Calculated properties

| Compound | Space group | System | Theory | DOS(EF) [states/eV per atom] | Average Fermi velocity [10⁵ m/s] | Energy difference ΔE with respect to the unstrained lattice [meV per atom] | σ (uniaxial, tension positive) [GPa] |
|---|---|---|---|---|---|---|---|
| Ge1 Si1 Ta1 | I4mm, #107 | ε_[110] = +1%, uniaxial | r²SCAN | 0.263 | 8.441 | 1.813 | 3.713 |